{"compound": "ZnFe3B2", "space_group": "C2/m", "method": "r2SCAN", "shortest B–B bond length [angstrom]": 1.78, "NN Fe–B separation [angstrom]": 2.05, "NN Zn–B separation [angstrom]": 2.40}
{"compound": "PtPd2Se4", "space_group": "Imma", "method": "r2SCAN", "σ_abs/V for a small spherical nanoparticle in water at λ = 400–700 nm [μm²/μm³]": 19, "σ_abs/V for a small spherical nanoparticle in water at λ = 700–1350 nm [μm²/μm³]": 4.4}
{"compound": "DyPmRb2Se4", "space_group": "P2/m", "method": "r²SCAN+rVV10", "electron effective mass for density of states calculations [m₀]": 1.1, "conduction-band effective DOS at 300 K [cm^-3]": 2.8e+19, "energy offset of the second conduction band from the first [eV]": 0.02, "hole effective mass [m₀]": 0.72, "valence-band density-of-states effective mass [m₀]": 1.4, "effective DOS Nv (T = 300 K) [cm^-3]": 4.2e+19}
{"compound": "Rh2Sr8N", "space_group": "C2/m", "method": "r²SCAN+rVV10", "electric field gradient Vzz at N [×10²¹ V/m²]": 0.92, "EFG asymmetry parameter η at the N site": 0.99, "magnitude of the N quadrupole coupling constant [MHz]": 0.455, "frequency of the uppermost N NQR line [MHz]": 0.455}